DFT results

## Mg$_{2}$Nb$_{2}$O$_{7}$ (C2/m)
DFT (r2SCAN) results
Mg-site bond length averaged over the 6 nearest neighbours: 2.151 Å

## BaMgO$_{6}$SrTe (Cm)
DFT (PBEsol) results
Mg-site bond length averaged over the 6 nearest neighbours: 2.080 Å

## Mg$_{2}$O$_{7}$Ta$_{2}$ (C2/m)
DFT (r2SCAN) results
Mg-site bond length averaged over the 6 nearest neighbours: 2.152 Å

## BaMg2Pb3S6 (C2/m)
DFT (r2SCAN) results
Mg-site bond length averaged over the 6 nearest neighbours: 2.732 Å